| crystal | space group | functional | lowest zone-center optical phonon frequency (negative if imaginary) [cm⁻¹] |
|---|---|---|---|
| IrSb | #186 | DFT-PBEsol | 15.34 |
| BaO$_6$PbSn$_2$ | #155 | SevenNet-l3i5 (machine-learned potential) | -76.33 |
| Co$_3$Ni$_3$W$_2$ | #155 | EAM (force field) | 40.01 |
| Cd$_5$OS$_4$ | #119 | DFT-PBEsol | 36.80 |
| Co$_6$Hf$_4$InMg$_3$ | #6 | PET-OMat-S (machine-learned potential) | 65.92 |
| Ag$_2$CdSe$_3$SnTe | #8 | MACE-MPA-0+D3(BJ) (machine-learned potential) | 24.60 |
| Al$_4$Co$_2$CuNi | #38 | DFT-PBEsol | 95.60 |
| Cd$_2$S$_3$SeZn$_2$ | #123 | MACE-MPA-0 (machine-learned potential) | -98.08 |
| Al$_6$Ga$_2$Mn | #189 | MACE-MPA-0 (machine-learned potential) | 91.43 |
| FeCoNi2B4 | Pm | MACE-MPA-0 (machine-learned potential) | 157.1 |
| HgSe$_2$Sn | #123 | DFT-PBEsol | 31.82 |
| CdPbTeO6 | P312 | PET-OMat-S (machine-learned potential) | 61.31 |